Calculated properties

compound  symmetry  system  method  remark  solute–vacancy binding enthalpy at 0 K (positive when the pair is bound) [eV]
vanadium nitride (VN)  P-6m2  Co diffusion via vacancies, on V's site, paired with a vacancy of V  r²SCAN  not checked against measurements  0.25